First-principles data

## ordered Hg0.5Zn0.5S0.5Se0.5 (space group P3m1), (0001) in-plane biaxial strain of +1%
PBEsol results
mean atomic volume: 24.0 Å³/atom

## Ce2N2Se (space group P-3m1)
PBEsol+SOC results
mean atomic volume: 18.1 Å³/atom

## Ba2IrZnN (space group P4/mmm), -1% uniaxial strain parallel to [110]
rev-vdW-DF2 results
DOS near E_F (about ±0.2 eV): 0.481 states/eV per atom
strain energy: 0.243 meV per atom
uniaxial tensile stress (negative in compression): -0.296 GPa

## Si2S3O (space group C2)
LDA results
formation energy referenced to the I-42d phases of SiS2 and SiO2: 69.38 meV per atom